Calculated properties

## Ba4CuGa4 (P42/nmc)
r2SCAN results
Cu NQCC (absolute value): 40.2 MHz
highest-frequency Cu NQR line: 20.1 MHz
gallium electric field gradient (Vzz): -3.10 ×10²¹ V/m²
ηQ(Ga): 0.22
Ga NQCC (absolute value): 12.8 MHz
highest-frequency Ga NQR line: 6.45 MHz

## NaCuZrSe2S (Cmcm)
r2SCAN results
Cu NQCC (absolute value): 9.63 MHz
highest-frequency Cu NQR line: 5.01 MHz
zirconium electric field gradient (Vzz): 2.33 ×10²¹ V/m²
ηQ(Zr): 0.76
Zr NQCC (absolute value): 9.94 MHz
highest-frequency Zr NQR line: 2.74 MHz